perovskite SrHfO3 with 6 Ca for Sr in 8 formula units, one quasi-random cell, stress-free, space group P21/m, pseudocubic axes a ≤ b ≤ c
functional: PBEsol
remark: the same calculation in r2SCAN+rVV10 missed its lab check
frequency of the soft mode polarized along a: 88 cm-1
soft-mode frequency along the b axis: 102 cm-1
soft-mode frequency along the c axis: 183 cm-1
soft-mode dielectric strength normalised to the sum over all polar phonons (E ∥ a): 0.19
soft-mode fraction of the ionic dielectric constant along b: 0.13
soft-mode fraction of the ionic dielectric constant along c: 0.21

amorphous ternary oxide containing indium and zinc in a mole ratio of 1 to 3, Zn atom (bonded to 4 O; 2.54 Å from the defect) at interstitial H (charge +1; as a hydroxyl; nearest metals Zn at 2.4 Å, Zn at 2.4 Å, Zn at 2.5 Å, Zn at 2.9 Å and Zn at 2.9 Å)
functional: HSE06 on r2SCAN geometries
remark: such values missed their lab check; a learned potential made the glass
C_Q (e²qQ/h) of ⁶⁷Zn: 30.1 MHz

surface decomposition of MoOCl4* to MoCl4* + O* on the Si termination of Mo3Si(110)
functional: r2SCAN+rVV10//rev-vdW-DF2
remark: this method puts whole depositions too far uphill
ΔE_rxn (species adsorbed separately): -0.05 eV

pre-reactive complex of MoO2Br2 and HCHO in their gas-phase addition to form Mo(HCOO)(OH)Br2, S = 0
functional: ωB97X-D3(BJ)
entropy relative to the separated reactants at 298 K and 1 bar: -145.8 J/(mol K)
length of the additional Mo-O bond between the two reactants: 2.56 Å
Mayer bond order of the additional Mo–O bond between the two reactants: 0.20
overall charge on the first reactant's atoms by Hirshfeld (stockholder) partitioning: -0.13 e